First-principles data

Crystal & Symmetry & System & Functional & Result \\
\hline
strontium magnesium hydride SrMg₂H₆ & No. 123 & Sb-on-Mg substitution, 1 in 8 & r²SCAN & net spin magnetic moment per cell 1 Bohr magnetons \\
calcium magnesium sulfide Ca₂MgS₃ & No. 71 & - & HSE06 & calculated VBM–CBM gap 3.67 eV \\